Computed values

crystal	system	method	remark	log10(k1/s⁻¹), forward step, T = 200 °C	log10(k1/s⁻¹), forward step, T = 300 °C	log10(k1/s⁻¹), forward step, T = 400 °C
the reaction Ir(CH2CHCH2)(CO)3* → Ir(CH2CHCH)(CO)3* + H* on Ir(211) precovered with 7.7 CO per nm²	1.82 nm² cell	harmonic transition-state theory on rev-vdW-DF2	this method missed its lab check on clean surfaces' barriers; an adsorbed state may be short-lived; it may split as it lands; only an estimate, as no saddle converged; may be too fast, as any rise to the separated fragments isn't counted	2.9	4.8	6.2